formula; symmetry; system; theory; remark; result
hcp Pt; P63/mmc; -; r²SCAN; -; mean density of states in a window of roughly ±0.2 eV centred on E_F 1.610 states/eV per atom
trigonal VPtSSe3; P3m1; on the lattice of TaPtSSe3; HSE06+D3(BJ); -; "mean density of states in a window of roughly ±0.2 eV centred on E_F 0.175 states/eV per atom; spin polarisation of the electronic states near the Fermi level 75.06 %; maximum spin magnetic moment on a single atom 1.270 Bohr magnetons"
hexagonal SrAg3Al2; P6/mmm; -3% uniaxial strain along [0001]; HSE; -; "mean density of states in a window of roughly ±0.2 eV centred on E_F 0.365 states/eV per atom; stress along the uniaxial loading direction (positive for tension) -3.053 GPa"
tetragonal ScRhIn5; P4/mmm; -; GGA-PBEsol; -; mean density of states in a window of roughly ±0.2 eV centred on E_F 0.325 states/eV per atom
AgCu4Mg3Zn; Fmm2; -; r²SCAN+SOC; -; mean density of states in a window of roughly ±0.2 eV centred on E_F 0.274 states/eV per atom
orthorhombic PbNiPt2O6; Cmmm; -; r²SCAN; -; mean density of states in a window of roughly ±0.2 eV centred on E_F 0.425 states/eV per atom
tetragonal Sc3Au2In; P4/mmm; -; HSE; -; mean density of states in a window of roughly ±0.2 eV centred on E_F 0.440 states/eV per atom
orthorhombic NbCu3Al; Cmcm; +1.5% uniaxial strain along [001]; r²SCAN+SOC; -; mean density of states in a window of roughly ±0.2 eV centred on E_F 0.431 states/eV per atom
hexagonal YRh2Zn3; P6/mmm; -; vdW-DF-cx; -; mean density of states in a window of roughly ±0.2 eV centred on E_F 0.614 states/eV per atom
trigonal Sc2Ti3N4; P-3m1; -1% biaxial strain in the (0001) plane; DFT-LDA; -; mean density of states in a window of roughly ±0.2 eV centred on E_F 0.471 states/eV per atom
A7 P; R-3m; +0.5% uniaxial strain along [1-100]; r²SCAN; -; mean density of states in a window of roughly ±0.2 eV centred on E_F 0.135 states/eV per atom
orthorhombic WIr; Cmmm; +4.5% shear strain between [001] and [100]; r²SCAN+rVV10; -; "mean density of states in a window of roughly ±0.2 eV centred on E_F 0.703 states/eV per atom; mean magnitude of the group velocity on the Fermi surface 4.103 10⁵ m/s"
BaZn2Si; Cmcm; -; r²SCAN+SOC; -; "mean density of states in a window of roughly ±0.2 eV centred on E_F 0.278 states/eV per atom; ΔE relative to R3m -33.18 meV atom⁻¹"
tetragonal HfMn2As2; I4/mmm; +1% biaxial strain in the (110) plane; r²SCAN; -; "mean density of states in a window of roughly ±0.2 eV centred on E_F 0.772 states/eV per atom; energy relative to the unstrained structure 2.281 meV atom⁻¹; average in-plane stress (σ_xx + σ_yy)/2 (tensile > 0) 2.244 GPa"
BaAgGa2; Cmcm; -; GGA-PBEsol; -; mean density of states in a window of roughly ±0.2 eV centred on E_F 0.463 states/eV per atom
Sc2Ni4AlSi3; P-4m2; -; r²SCAN; -; mean density of states in a window of roughly ±0.2 eV centred on E_F 0.545 states/eV per atom
tetragonal ScHfBi; I4/mmm; -; GGA-PBEsol; -; mean density of states in a window of roughly ±0.2 eV centred on E_F 0.948 states/eV per atom
hexagonal LaPtGe; P6_3/mmc; -; r²SCAN; -; mean density of states in a window of roughly ±0.2 eV centred on E_F 0.910 states/eV per atom
rhombohedral ordered TiSe1.5Te0.5; R3m; -; rVV10; -; mean density of states in a window of roughly ±0.2 eV centred on E_F 0.635 states/eV per atom
V2S3Se; P3m1; on the lattice of Cr2S3Se; vdW-DF-cx; -; "mean density of states in a window of roughly ±0.2 eV centred on E_F 0.746 states/eV per atom; spin polarisation of the electronic states near the Fermi level -5.04 %; maximum spin magnetic moment on a single atom 0.567 Bohr magnetons"
tetragonal Sc3CoIn2; P4/mmm; at 15 GPa; PBEsol+SOC; -; "mean density of states in a window of roughly ±0.2 eV centred on E_F 0.584 states/eV per atom; largest absolute orbital contribution to an atom's magnetic moment 0.021 Bohr magnetons"
Cu5CoAl4; P4/mmm; -; r²SCAN; doubtful: it relaxed to a cell whose proportions differ from the given one's by over 8%; "mean density of states in a window of roughly ±0.2 eV centred on E_F 0.279 states/eV per atom; spin polarisation of the electronic states near the Fermi level -12.42 %; maximum spin magnetic moment on a single atom 1.769 Bohr magnetons"
hexagonal Mg2Ag3Cd3; P-6m2; +0.8% uniaxial strain along [1-100]; r²SCAN; -; "mean density of states in a window of roughly ±0.2 eV centred on E_F 0.298 states/eV per atom; energy relative to the unstrained structure 0.239 meV atom⁻¹; stress along the uniaxial loading direction (positive for tension) 0.664 GPa"
BaCeCo2O6; P4/mmm; -; optB86b-vdW+SOC; -; "mean density of states in a window of roughly ±0.2 eV centred on E_F 0.927 states/eV per atom; largest absolute orbital contribution to an atom's magnetic moment 0.084 Bohr magnetons"